Calculated properties

We ran r²SCAN on r²SCAN+rVV10 geometries on a substrate-free ZrO$_{2}$ film 5 cation layers thick, cut parallel to the (101) plane of the tetragonal P42/nmc crystal (hkl in the 3.6 × 3.6 × 5.2 Å cell setting, 3 NH$_{3}$/45 Å² adsorbed on each face) (remark: not checked against measurements) and found that its bulk energy of the parent phase with respect to monoclinic P21/c bulk is 79.8 meV per cation. When a free-standing (101) film of 5 cation layers cut from tetragonal (P42/nmc) HfO2 (indexed on a 3.6 × 3.6 × 5.2 Å cell, with 2 × (O replaced by 2 F) on each face per 45 Å² cell) is calculated with r²SCAN+rVV10 (remark: not checked against measurements), the bulk energy of the parent phase with respect to monoclinic P21/c bulk is 127.8 meV per cation. When an O atom (bonded to 3 Ga; 3.42 Å from the defect) at interstitial H (charge +1; as a hydroxyl; nearest metals Zn at 2.4 Å, Ga at 2.6 Å, Ga at 2.6 Å, Zn at 2.8 Å and Zn at 2.8 Å) in a-Ga-Zn-O (cation ratio Ga:Zn = 5:1) is calculated with HSE06 on r²SCAN geometries (remark: such values missed their lab check; a learned potential made the glass), the C_Q (e²qQ/h) of ¹⁷O is 6.27 MHz. When the Ti-N pair (Ti on Cu's site and interstitial N) in Cu in Fm$\bar{3}$m, No. 225 (supercell size: 108 sites) is calculated with r2SCAN, the d(Ti–N) in the lowest-energy structure found is 1.83 Å. We ran HSE06 + Boltzmann transport with a constant mean free path on La11Ni4In9 in Cmmm (r2SCAN structure, axes c < a < b) (remark: the same calculation in r2SCAN missed its lab check; the mean Hall coefficient's sign depends on the scattering that is assumed; may not be converged; so anisotropic that a polycrystal's value can lie far from the mean) and found that its normal Hall coefficient at 295 K (low field along a, negative for n-type conduction) is -0.735 ×10⁻¹⁰ m³/C, its low-field Hall coefficient R$_{0}$ for H ∥ b at T = 295 K is -2.67 ×10⁻¹⁰ m³/C, its normal Hall coefficient at 295 K in a weak magnetic field parallel to c (negative for n-type conduction) is 21.2 ×10⁻¹⁰ m³/C and its ordinary Hall effect (OHE) coefficient averaged over orientations at 295 K (weak field, negative for electrons) is 5.94 ×10⁻¹⁰ m³/C. When SiC in P6$_{3}$mc, No. 186 (4H, tensile loading ∥ [10$\bar{1}$1], uniaxial stress state) is calculated with r2SCAN, the tensile modulus at low strain is 475 GPa. When the reaction SiH3CH3(g) → SiH3* + CH3* (dissociative adsorption) at two bonded surface atoms (bare Si and bare Si) on H/Si(110) surface, H-covered everywhere but the reaction site (periodic surface cell, 1.25 nm²) is calculated with r²SCAN+rVV10 (remark: not checked against measurements), the reactant adsorption energy (negative if bound) is -0.53 eV and the energy of the product relative to the separated reactants is -2.33 eV. We ran r²SCAN+rVV10 on AlHMe2 adsorbed on bare Co(0001) (coverage 1.19 per nm², reacted: split into AlCH3 (on Co), H (on Co) and CH3 (on Co), 1 Al-H and 1 Al-C bonds opened) and found that its q$_{Bader}$(adsorbate), summed over its original atoms is 0.32 e, its change in surface work function due to the adsorbate is -0.79 eV and its unsigned net spin moment of the adsorbate by Hirshfeld population analysis is 0.16 μ_B.